Calculations on Ir1 P8 Rh3 (P1) with LC-ωPBE (remark: doubtful: it includes the strain energy of another functional's geometry) yield a mixing enthalpy with respect to P21/c RhP2 and P21/c IrP2 of -0.029 meV per atom.